Computed values

wurtzite beryllium oxide, Gd dopant on a Be site (Gd(Be)) by r²SCAN with HSE06 band edges (remark: the carriers may be the host's own; such peaks were too low in GaN; this method missed its lab check on levels) → peak photon energy emitted if hole capture by the 0 charge state is radiative 6.72 eV